Compound & Case & Theory & Remark & Result \\
\hline
gas-phase reaction Ta(OMe)5 + H2O → Ta(OH)(OMe)4 + MeOH & - & transition-state theory on ωB97M(2)//PBE0-D3(BJ) & not checked against measurements; the saddle lies below the separated products; the reactants first form a complex; the barrier from the reactants' complex may be much higher & decadic logarithm of the rate per molecule (s⁻¹) at T = 200 °C with 100 Pa of the co-reactant 3.5; decadic logarithm of the rate per molecule (s⁻¹) at T = 300 °C with 100 Pa of the co-reactant 3.2; decadic logarithm of the rate per molecule (s⁻¹) at T = 400 °C with 100 Pa of the co-reactant 3.0 \\
rutile TiO2 with 1 Si for Ti in 8 formula units & stress-free, space group C2/m, the ideal rutile cell's axes a ≤ b, single domain at 0 K and fixed strain & GGA-PBEsol & the same calculation in r2SCAN+rVV10 missed its lab check; undoped rutile TiO2 comes out much too soft & avg. static dielectric constant κ 109; zero-frequency relative permittivity along a 89.0; static dielectric constant along b 89.0; zero-frequency relative permittivity for E ∥ c 149 \\
isolated neutral Be–S atom pair & lowest-energy electronic solution found, vs. two non-interacting atoms & scalar-relativistic MP2 & not checked against measurements & interaction potential at an internuclear distance of 1.4 Å -0.929 eV; interaction potential at an internuclear distance of 1.5 Å -2.469 eV \\
gas-phase ion-pair formation e⁻ + SiCl2(OiPr) → SiCl(OiPr)⁺ + Cl⁻ + e⁻ & - & CCSD(T)//ωB97X-D3(BJ) & not checked against measurements & thermodynamic threshold energy at 0 K 8.04 eV \\